DFT results

We ran r2SCAN on V2B3 (space group Cmcm) (+2% biaxial strain in the (001) plane, other dimensions held) and found that its lowest zone-centre optic mode frequency (negative when imaginary) is 177.8 cm-1. We ran LDA on NbTi3Ge2 (space group I4mm) and found that its average DOS within approximately ±0.2 eV of the Fermi level is 0.733 states/eV per atom.